DFT results

orthorhombic Sb3AsS6 (Pmc2_1) by r²SCAN+rVV10 => hydrogenic donor binding energy 5.0 meV, orbit radius of a donor electron in the hydrogenic model 30.6 Å, static dielectric constant for point-charge screening 52.3
ScIn3N4 (Cm) by r2SCAN => hydrogenic donor binding energy 14.2 meV, orbit radius of a donor electron in the hydrogenic model 41.3 Å, static dielectric constant for point-charge screening 12.2
monoclinic Zn5In2S8 (C2) by r2SCAN => hydrogenic donor binding energy 40.2 meV, orbit radius of a donor electron in the hydrogenic model 19.8 Å, static dielectric constant for point-charge screening 9.1
rhombohedral KPrSe2 (R-3m) by r²SCAN+rVV10 => hydrogenic donor binding energy 80.3 meV, orbit radius of a donor electron in the hydrogenic model 7.8 Å, static dielectric constant for point-charge screening 12.0